DFT results

We ran HSEsol on Ga1 In4 N8 Sc3 (No. 156) and found that its calculated min. direct gap is 1.772 eV.

When tantala (Ta2O5) (No. 25) (+1% strain along [001], no Poisson relaxation) is calculated with vdW-DF-C09, the CBM effective mass is 0.55 mₑ.

We ran MACE-MPA-0 (machine-learned potential) on C1 Nb1 Si1 Ta1 (No. 160) and found that its cell volume per atom is 14.3 Å3/atom.

When Fe4 Ge1 Mg1 O8 (No. 216) (FM spin arrangement) is calculated with GGA-PBEsol, the magnetic moment per atom is 1.29 μB/atom.

We ran r²SCAN on scandium tantalate (ScTaO4) (No. 115) and found that its calculated Eg is 3.08 eV.

When Ag2 Cl3 Cs1 (No. 63) is calculated with rev-vdW-DF2, the CBM effective mass is 0.43 mₑ.

When B33 CuZr is calculated with GGA-PBE (remark: doubtful: it includes the strain energy of another functional's geometry), the energy per atom referenced to the CsCl-type structure is -25.44 meV atom⁻¹.

When Al1 As1 Ga1 Sb1 (No. 156) (+3.6% strain along [1-100], no Poisson relaxation) is calculated with PET-MAD-S 1.6 (machine-learned potential), the lowest zone-center optical phonon frequency (negative if imaginary) is 56.78 cm^-1.